Computed values

According to AM05, orthorhombic Rb2IBrF2 in Cmcm has a hole eff. mass (directional harmonic avg.) of 1.712 mₑ.
According to PBEsol, tetragonal BeCd2S2Se in I-4m2 has a hole eff. mass (directional harmonic avg.) of 0.313 mₑ, a shear modulus (VRH average) of 22.57 GPa, an isotropic Young's modulus in the Voigt–Reuss–Hill (VRH) scheme of 60.86 GPa, a C11 of 100.5 GPa and a C12 of 36.54 GPa.
According to PBEsol, cubic SrAgRhH6 in F-43m has a hole eff. mass (directional harmonic avg.) of 1.090 mₑ, a shear modulus (VRH average) of 24.64 GPa, an isotropic Young's modulus in the Voigt–Reuss–Hill (VRH) scheme of 64.40 GPa, a C11 of 91.12 GPa and a C12 of 37.84 GPa.
According to SCAN, AgIn5S8 in P-42m has a hole eff. mass (directional harmonic avg.) of 1.318 mₑ.
According to AM05, TaNb2N5 in Cmc21 has a hole eff. mass (directional harmonic avg.) of 0.539 mₑ.
According to r2SCAN, orthorhombic K5H4Cl in Immm (remark: doubtful) has a hole eff. mass (directional harmonic avg.) of 2.487 mₑ.
According to PBEsol, cubic Sc5AgSe8 in F-43m has a hole eff. mass (directional harmonic avg.) of 0.612 mₑ, a shear modulus (VRH average) of 15.76 GPa, an isotropic Young's modulus in the Voigt–Reuss–Hill (VRH) scheme of 43.79 GPa, a C11 of 79.41 GPa, a C12 of 59.22 GPa and a C44 of 21.24 GPa.
At the r2SCAN level, rhombohedral Pb5SSe2Te2 in R3m shows a hole eff. mass (directional harmonic avg.) of 0.157 mₑ.
At the AM05+SOC level, SnC7 in P-43m shows a hole eff. mass (directional harmonic avg.) of 0.373 mₑ and an enthalpy of mixing ΔH_mix with respect to pure Fd-3m carbon and Fd-3m tin of 1332 meV/atom.
At the PBEsol level, tetragonal NaInTe2 in I-42d shows a hole eff. mass (directional harmonic avg.) of 0.394 mₑ, a shear modulus (VRH average) of 5.06 GPa, an isotropic Young's modulus in the Voigt–Reuss–Hill (VRH) scheme of 13.98 GPa, a C11 of 35.36 GPa and a C12 of 19.66 GPa.
At the optPBE-vdW level, rhombohedral CdZnAlIn3O8 in R3m (remark: doubtful) shows a hole eff. mass (directional harmonic avg.) of 1.330 mₑ.
According to LDA, trigonal CsMgRhCl6 in P312 (remark: doubtful) has a hole eff. mass (directional harmonic avg.) of 4.645 mₑ.
At the MGGAC level, orthorhombic HfTi2Ru3Al6 in Imm2 (remark: doubtful) shows a hole eff. mass (directional harmonic avg.) of 0.561 mₑ.
According to r2SCAN, CaSnP2O8 in C2/m (remark: doubtful) has a hole eff. mass (directional harmonic avg.) of 2.037 mₑ.
According to r2SCAN+rVV10, Ca2TeI2 in R-3m has a hole eff. mass (directional harmonic avg.) of 0.582 mₑ.
According to PBEsol+D3, CsLiS in P-6m2 (remark: doubtful) has a hole eff. mass (directional harmonic avg.) of 1.351 mₑ.
According to LDA, GeSi4C5 in Imm2 (remark: doubtful) has a hole eff. mass (directional harmonic avg.) of 0.542 mₑ.
At the HLE16 level, Sr2Si2As3P in C2 shows a hole eff. mass (directional harmonic avg.) of 0.422 mₑ.
At the AM05 level, tetragonal LiLa2AuO2Se2 in P-4m2 shows a hole eff. mass (directional harmonic avg.) of 0.476 mₑ.
According to PBEsol, triclinic Bi7SbO12 in P1 has a hole eff. mass (directional harmonic avg.) of 0.996 mₑ, a shear modulus (VRH average) of 24.09 GPa, an isotropic Young's modulus in the Voigt–Reuss–Hill (VRH) scheme of 55.77 GPa, a frequency of the highest optical mode at Γ in the computed cell of 611.7 cm⁻¹, an alloy formation enthalpy from the Pccn parent compounds Bi2O3 and Sb2O3 of -1.99 meV/atom and a Poisson's ratio (Hill) of 0.158.
At the r2SCAN level, tetragonal YGaO2Se in P4mm (remark: doubtful) shows a hole eff. mass (directional harmonic avg.) of 0.841 mₑ.
According to PBEsol, monoclinic Sc2InGa3N6 in Pm (remark: doubtful) has a hole eff. mass (directional harmonic avg.) of 0.852 mₑ.
At the LDA level, trigonal YInGa2N4 in P3m1 shows a hole eff. mass (directional harmonic avg.) of 0.688 mₑ.
At the AM05 level, orthorhombic Ag2SiTe3 in Cmc21 shows a hole eff. mass (directional harmonic avg.) of 0.500 mₑ.